DFT results

formula, symmetry, functional, volume [Å³ per atom]
CaPt4Ge12, Im-3, r2SCAN, 19.1